ordered Zn0.6Cd0.4S0.4Te0.6 (space group Cm)
functional: SCAN
m_e*: 0.11 m0

layered hexagonal MgMoN2, +3% (0001) biaxial strain
functional: PBEsol
remark: doubtful: the gap is so narrow that the bands may be inverted
m_e*: 0.54 m0

K2MnCl4Br2 (space group I4/mmm), [001] axis strained uniaxially by +1.2%
functional: r2SCAN
m_e*: 0.67 m0

La2Zr2O7 (space group Fd-3m), -1% (001) biaxial strain
functional: HISS
m_e*: 0.84 m0

TiSeO (space group P31), cell parameters taken from GeSeO
functional: GLLB-SC
m_e*: 3.69 m0

ordered PbCd0.5Zn0.5Se2 (space group P3m1)
functional: PBEsol
m_e*: 0.54 m0

Rb2GeBr2I2 (space group I4/mmm)
functional: HSE06
m_e*: 0.21 m0

ordered Ge0.8Sn0.2S0.2Te0.4Se0.4 (space group C2/m)
functional: r2SCAN
remark: doubtful: the gap is so narrow that the bands may be inverted
m_e*: 0.15 m0

C2H8N4O3 (space group P21/c), under an applied pressure of 1 GPa
functional: HSE06+D3(BJ)
m_e*: 2.91 m0

C2N2Se3 (space group Pnma)
functional: rVV10
m_e*: 0.70 m0

Rb3CoH6 (space group Fm-3m)
functional: r2SCAN
m_e*: 0.73 m0

C6H14N2O10 (space group P-1)
functional: HSE06+D3(BJ)
remark: doubtful
m_e*: 5.79 m0

cubic CsPbBr3 (space group Pm-3m)
functional: r2SCAN
m_e*: 0.23 m0

C2F6Hg2O6Se2 (space group P-1), under an applied pressure of 1.5 GPa
functional: r²SCAN+D3(BJ)
m_e*: 1.03 m0

BeCl2 (space group Ibam), on the lattice of BeBr2
functional: LDA+SOC
m_e*: 0.46 m0

XeC2O4F2 (space group C2/m)
functional: LDA
m_e*: 2.35 m0

B5AlN4P2 (space group R3), -1% (0001) biaxial strain
functional: TASK
m_e*: 0.60 m0

AuCrS2 (space group P2/c)
functional: r2SCAN
remark: not the ground state
m_e*: 0.29 m0

C2H3AgClN (space group P21/m), at 0.5 GPa
functional: rVV10
m_e*: 1.64 m0

LiZn2ScO4 (space group Ama2)
functional: AM05
m_e*: 0.43 m0

C7H4F2Se (space group P21/m)
functional: HLE17
remark: doubtful
m_e*: 2.35 m0

TiCl2 (space group Fmm2)
functional: HSE06+D3
remark: doubtful
m_e*: 1.00 m0

Sc2Se2Te (space group R3m)
functional: r²SCAN+rVV10
m_e*: 0.51 m0

SrB2S4 (space group R-3), +3% (0001) biaxial strain
functional: PBEsol
remark: doubtful
m_e*: 1.28 m0

AgGaGeSe4 (space group I-4)
functional: vdW-DF-C09
m_e*: 0.12 m0

RbPH (space group P1), on the lattice of CsPH
functional: BEEF-vdW
m_e*: 0.56 m0

Li9NO3 (space group Pm-3m)
functional: HLE16
m_e*: 0.73 m0

ordered PbCdS0.5Se1.5 (space group Cm)
functional: PBEsol
remark: doubtful
m_e*: 0.20 m0

Al6MoO12 (space group R-3)
functional: LDA
remark: doubtful
m_e*: 5.94 m0

C10H10O4S2 (space group P-1), under an applied pressure of 2 GPa
functional: rVV10
remark: doubtful
m_e*: 2.15 m0

high-temperature La2WO6, -1.5% (001) biaxial strain
functional: optB88-vdW
m_e*: 1.47 m0

CsCuF6 (space group R-3), +1.5% biaxial strain in (10-10), no Poisson relaxation
functional: HSE06
m_e*: 3.65 m0